Calculated properties

Sc5SbTe4 in I4/m | r²SCAN, for the best-conducting or the mean polarisation (remark: above a zero of ε1 at 1.59 eV that is too damped to count) | energy of the first plasmon for the polarisation of highest conductivity or averaged over polarisations 16.61 eV
Ca2Ga2O5 in Pbca, (100) surface | r2SCAN | surface energy 1.25 J m⁻²
NaAg₄Ga₂ in I4/mmm, #139, (101)-oriented surface | r2SCAN | surface energy 0.71 J m⁻²
Ba₂Cu₂ThS₅ in C2/m, #12 | an optimally tuned hybrid (PBE-based) | tuned fraction of short-range exact exchange 31.2 % | spread of the Wannier function used for tuning 2.74 Å²
LiSc₃Ru₂ in P-3m1, #164 | r2SCAN | E_f -0.42 eV/atom
MgCd₃Se₄ in P-43m, #215 | Boltzmann equation in r²SCAN+rVV10 | off-diagonal fraction κOD/κL at 300 K (BTE, r2SCAN) 3.39 % | r2SCAN Boltzmann-transport lattice thermal conductivity anisotropy (highest/lowest direction) at 300 K 1.00 | smallest principal value of the lattice thermal conductivity tensor at 300 K from the Boltzmann transport equation with r²SCAN 4.73 W/m·K | mean ratio of phonon line width to phonon frequency at 300 K (DFT-BTE, r2SCAN) 1.88 % | average κL at 300 K (BTE, r2SCAN) 4.73 W/m·K
CuAu-ordered GaAlAs2 in P-4m2 | Boltzmann equation in the hybrid HSE06 | ratio of coherences' conductivity κC to total lattice thermal conductivity at 300 K (Boltzmann equation, HSE06) 0.00 % | lattice thermal conductivity anisotropy ratio κ_max/κ_min at 300 K (BTE, HSE06) 1.15 | lattice contribution to the thermal conductivity at 300 K, minimized over direction (Boltzmann equation, HSE06 hybrid functional) 39.25 W/m·K | mean frequency-normalised phonon linewidth at 300 K from HSE06 Boltzmann transport 0.30 % | average lattice thermal conductivity at 300 K from the Boltzmann transport equation (HSE06) 43.07 W/m·K | directionally averaged HSE06 κL at 300 K with 20 nm grains 6.23 W/m·K; vs experiment: Al0.5Ga0.5As (alloy, F-43m): thermal conductivity 11 W/(m K) (alloy)
SrSbBr in P21/m | r²SCAN+rVV10 | density 5.31 g/cm³ | energy relative to competing phases -35 meV/atom | cohesive energy of the solid 3.73 eV/atom | N(EF) 0.01 per eV per atom
tavorite Fe(SO₄)F in C2/c, #15 | r²SCAN+U | density 3.42 g/cm³ | energy relative to competing phases -6 meV/atom
Ca₆SiO₈ in Fm-3m, #225 | r2SCAN | E_f -3.11 eV/atom
TiGaGe in Cmcm, #63, (111)-oriented surface | r2SCAN | workfunction 4.21 eV
Cu₂Ta₄O₁₁ in C2/c, #15 | HSE06 (remark: without LO-TO splitting) | highest optical phonon frequency at Γ 919 cm-1
CuAl₃Sb₂Te₂ in P-4m2, #115 | HSE06 | computed VBM–CBM gap 1.64 eV
BaGa₂O(PO₄)₂ in C2, #5 | r²SCAN+U | E_f -2.55 eV/atom
AuSe₂ in P2₁/m, #11 | HSE06+D3 | four-phonon scattering rate normalized to the total rate for heat-carrying phonons at 300 K (BTE at the HSE06 level) 15.4 % | Λ50 at 300 K (phonon BTE, HSE06) 30.3 nm | ΔκL/κL from natural to isotopically pure composition (HSE06, 300 K) 1.4 %
B20 CoSi in P213 | r²SCAN+rVV10 | volume per atom 10.5 Å3/atom